Simulation summary

When the protolytic elimination of H2 from SiHI2OH + H2O to form SiI2(OH)2 in the gas phase is calculated with PBE0-D3(BJ)//ωB97X-D3(BJ) (remark: the same calculation in ωB97M-V missed its lab check on activation energies), the ΔH‡ (298 K, singlet path, vs. separated reactants) is 119.1 kJ/mol.
We ran ωB97M-V//ωB97X-D3(BJ) on the protolytic elimination of HCl from Hf(NH2)Cl3 + NH3 to form Hf(NH2)2Cl2 in the gas phase (remark: this method missed its lab check on activation energies; the saddle lies below the separated products) and found that its ΔH‡ (298 K, singlet path, vs. separated reactants) is 72.5 kJ/mol.